Computed values

r²SCAN on HSE06 geometries predicts that the Cu_i-Si_Hf associate in monoclinic HfO2 [P2_1/c, #14] (charge +2, spin 1/2, about C1 symmetry, nucleus: Cu with 5 O at 1.91 to 2.24 Å, 1 Si at 2.52 Å and 1 Hf at 2.74 Å, part of the defect and with the most spin) (remark: transition-metal guests' couplings missed their lab check; the orbital term is left out, and may be large) has an anisotropic part (A∥ − A_iso)/2 of the ⁶³Cu hyperfine interaction of -234 MHz.